With PBE+U, we obtain for CrO(OH) in P213 a total magnetic moment per atom of 0.8 μ_B/atom. With r²SCAN+rVV10, we obtain for VHfF₆ in No. 225 a maximum magnetic moment on an individual atom of 2.24 μB, a saturation magnetization of 0.00 T and an energy of the lowest non-ferromagnetic order relative to the ferromagnetic state of -4 meV per magnetic atom.